Ti-Ni compound TiNi (P4/mmm) / PET-OMat-S (machine-learned potential) (remark: doubtful: the cell and its end members may not have kept one structure) / mixing enthalpy (reference states: Ti and Ni, both in space group Fm-3m): -380.5 meV atom⁻¹